First-principles data

Within PBE, Al4As3Sb (space group Pm) is found to have a calculated band gap of 0.85 eV.
Th2AsP (space group P4/mmm) was studied in PBEsol, where its calculated band gap equals 0.00 eV.